Simulation summary

Crystal & Symmetry & Method & Result \\
\hline
BaPb5 & No. 191 & DFT-r2SCAN & volumetric mass density 9.737 g cm⁻³; average nearest-neighbour interatomic distance 3.329 Å; length of lattice vector a 5.634 Å; c-axis length 7.279 Å; mean first-shell distance at the Pb site 3.416 Å \\
TaNbInB & P-3m1 & DFT-PBEsol & volumetric mass density 10.33 g cm⁻³; average nearest-neighbour interatomic distance 2.420 Å; length of lattice vector a 3.201 Å; c-axis length 14.47 Å; average B-site bond length (6 nearest neighbors) 2.222 Å \\
PbSiC2 & No. 25 & r2SCAN+rVV10 & volumetric mass density 6.867 g cm⁻³; average nearest-neighbour interatomic distance 1.889 Å; length of lattice vector a 2.671 Å; unit-cell edge length b 3.138 Å; c-axis length 7.481 Å; average Pb-site bond length (4 nearest neighbors) 2.596 Å \\
AlBi2Se4 & R-3m & r2SCAN+rVV10 & volumetric mass density 7.184 g cm⁻³; average nearest-neighbour interatomic distance 2.727 Å; length of lattice vector a 3.806 Å; c-axis length 42.05 Å; average Al-site bond length (6 nearest neighbors) 2.594 Å \\
H4GeNI3 & No. 146 & HSE06+D3 & volumetric mass density 3.478 g cm⁻³; average nearest-neighbour interatomic distance 1.771 Å; length of lattice vector a 8.071 Å \\
Sn4Cd4SeSTe6 & No. 2 & DFT-r2SCAN & volumetric mass density 6.551 g cm⁻³; average nearest-neighbour interatomic distance 2.967 Å; length of lattice vector a 7.431 Å; unit-cell edge length b 8.633 Å; c-axis length 8.672 Å; average Cd-site bond length (6 nearest neighbors) 3.039 Å \\
Co6PdFe & No. 25 & DFT-PBEsol & volumetric mass density 9.655 g cm⁻³; average nearest-neighbour interatomic distance 2.439 Å; length of lattice vector a 2.524 Å; unit-cell edge length b 8.093 Å; c-axis length 4.343 Å; average Fe-site bond length (12 nearest neighbors) 2.530 Å \\
Ti2Nb2NiAl7 & No. 44 & DFT-r2SCAN & volumetric mass density 4.772 g cm⁻³; average nearest-neighbour interatomic distance 2.716 Å; length of lattice vector a 3.889 Å; unit-cell edge length b 3.932 Å; c-axis length 24.08 Å; average Ni-site bond length (12 nearest neighbors) 2.725 Å \\
TiTaNiGe5 & No. 123 & DFT-r2SCAN & volumetric mass density 8.683 g cm⁻³; average nearest-neighbour interatomic distance 2.704 Å; length of lattice vector a 3.824 Å; c-axis length 8.510 Å; average Ge-site bond length (12 nearest neighbors) 2.830 Å \\
Hf2Ni3Si4 & No. 164 & DFT-r2SCAN & volumetric mass density 7.889 g cm⁻³; average nearest-neighbour interatomic distance 2.329 Å; length of lattice vector a 3.825 Å; c-axis length 10.72 Å; average Hf-site bond length (3 nearest neighbors) 2.500 Å \\
BaHOBr & No. 186 & DFT-r2SCAN & volumetric mass density 4.103 g cm⁻³; average nearest-neighbour interatomic distance 1.925 Å; length of lattice vector a 4.471 Å; c-axis length 10.96 Å; average Ba-site bond length (3 nearest neighbors) 2.665 Å \\
HfIrAg & No. 63 & DFT-r2SCAN & volumetric mass density 15.04 g cm⁻³; average nearest-neighbour interatomic distance 2.709 Å; length of lattice vector a 4.485 Å; unit-cell edge length b 8.886 Å; c-axis length 5.304 Å; average Ag-site bond length (12 nearest neighbors) 2.930 Å \\